Computed values

Compound & Space group & Functional & Remark & Energy relative to the I-42d order [meV/atom] \\
\hline
AgAlTe$_{2}$ & Amm2 & WC & doubtful: it includes the strain energy of another functional's geometry & 105.7 \\